Computed values

Calculations on Nb3MoCoNiCu2 (space group Pmm2) with r2SCAN+rVV10 (remark: doubtful: it includes the strain energy of another functional's geometry) yield a Nb3MoCo2Cu2–Nb3MoNi2Cu2 mixing energy (P4mm endmembers as reference) of -21.88 meV atom⁻¹.

Calculations on Nb6Mo2CoNi3Cu4 (space group Fmm2) with r2SCAN (remark: doubtful: the cell and its end members may not have kept one structure) yield a Nb3MoCo2Cu2–Nb3MoNi2Cu2 mixing energy (P4mm endmembers as reference) of -10.84 meV atom⁻¹.